First-principles data

Pb3ZrHfSnO9 (Cm) / GGA-PBE (remark: doubtful: it includes the strain energy of another functional's geometry) / mixing energy relative to Pb3ZrSn2O9 and Pb3ZrHf2O9 in the Cm structure: -4.810 meV/atom